Computed values

DFT (PBEsol) gives a (110) slab of half-Heusler PdSbSc (F-43m, No. 216) (4.4 Å film) an electron affinity (EA) of 3.55 eV. PBE+D3(BJ) gives a N-on-O substitution (NO) in CGe2O2 (I-4m2, No. 119) (under -0.5% of biaxial strain in the (001) plane (on the ordered crystal's own axes), 1 in 10) a cell length a of 3.115 angstrom, a cell parameter along the c axis of 12.57 angstrom, an avg. dopant–NN distance (2 neighbors) of 1.895 angstrom and a relative change in mean atomic volume of -0.319 %. DFT (PBEsol) predicts that GeMn2Si (P21, No. 4) has an electronic DOS in a window of about ±0.2 eV centered on the Fermi energy of 0.684 states/eV per atom, a spin polarization near E_F of -42.50 % and a maximum spin magnetic moment on a single atom of 1.081 μ_B. DFT (PBE) predicts that AsO8PY2 (I-4m2, No. 119) (remark: doubtful: it includes the strain energy of another functional's geometry) has a mixing energy relative to YAsO4 and YPO4 in the I41/amd structure of 5.53 meV/atom. DFT (PBE) predicts that a Cl-on-O substitution (ClO) (next to 2 P) in cubic O7P2Zr (Pa-3, No. 205) (1 in 28) has a net spin magnetic moment per cell of 1 μ_B and a maximum spin magnetic moment on a single atom of 0.236 μ_B. DFT (PBEsol) predicts that a Fe-on-Co substitution (FeCo) in yttrium cobalt boride YCo2B2 (I4/mmm, No. 139) (1 in 10) has a ΔE_sub of 0.22 eV. AM05 gives C3NTi8 (C222, No. 21) (remark: doubtful: it includes the strain energy of another functional's geometry) a mixing energy relative to Ti2N and Ti2C in the I41/amd structure of -5.330 meV/atom. MACE-MPA-0 (machine-learned potential) gives neutral O in an interstitial position (O_{i}) in intermetallic KMgBi (P4/nmm, No. 129) (24-atom cell, from the pure elements) a defect formation enthalpy ΔH_f of -2.66 eV.